Calculated properties

r2SCAN+rVV10 run on PdSeS (P212121), temperature: 300 finished: c-axis κ_lat at 300 K from first-principles Boltzmann transport (r²SCAN) = 2.05 W m-1 K-1
r2SCAN+rVV10 run on Nb2SiTe4 (P21/c), temperature: 300 finished: c-axis κ_lat at 300 K from first-principles Boltzmann transport (r²SCAN) = 3.02 W m-1 K-1
DFT-r2SCAN run on NaTi3W2Fe2Co3As6 (P3m1), temperature: 300 finished: c-axis κ_lat at 300 K from first-principles Boltzmann transport (r²SCAN) = 1.00 W m-1 K-1
r2SCAN+rVV10 run on B4 magnesium sulfide, temperature: 300 finished: c-axis κ_lat at 300 K from first-principles Boltzmann transport (r²SCAN) = 40.40 W m-1 K-1
r2SCAN+rVV10 run on MoSCl (F-43m), temperature: 300 finished: c-axis κ_lat at 300 K from first-principles Boltzmann transport (r²SCAN) = 7.80 W m-1 K-1
DFT-r2SCAN run on ReRhSi3 (Pbcn), temperature: 300 finished: c-axis κ_lat at 300 K from first-principles Boltzmann transport (r²SCAN) = 7.01 W m-1 K-1
r2SCAN+rVV10 run on Zn2AuGaTe4 (I-42m), temperature: 300 finished: c-axis κ_lat at 300 K from first-principles Boltzmann transport (r²SCAN) = 1.37 W m-1 K-1
DFT-r2SCAN run on PtSnO4 (P21212), temperature: 300 finished: c-axis κ_lat at 300 K from first-principles Boltzmann transport (r²SCAN) = 21.03 W m-1 K-1
DFT-r2SCAN run on Rb2CdGe (Cmcm), temperature: 300 finished: c-axis κ_lat at 300 K from first-principles Boltzmann transport (r²SCAN) = 0.91 W m-1 K-1
DFT-r2SCAN run on SrNb2Se4 (Pbcm), temperature: 300 finished: c-axis κ_lat at 300 K from first-principles Boltzmann transport (r²SCAN) = 5.76 W m-1 K-1
DFT-r2SCAN run on NaBiTeSe (R3m), temperature: 300 finished: c-axis κ_lat at 300 K from first-principles Boltzmann transport (r²SCAN) = 0.61 W m-1 K-1
DFT-r2SCAN run on Ba6Cu3Sn3SbSe16 (R3c), temperature: 300 finished: c-axis κ_lat at 300 K from first-principles Boltzmann transport (r²SCAN) = 0.71 W m-1 K-1